| compound | symmetry | case | theory | remark | me* [m0] |
|---|---|---|---|---|---|
| ordered W₀.₇₅Mo₀.₂₅S₂ | Imm2 | shear strain of +1.5% between the [100] and [010] directions | GFN1-xTB (tight binding) | doubtful | 0.88 |
| Sn₂LaKO₆ | P4/mmm | - | PBEsol+U | - | 0.21 |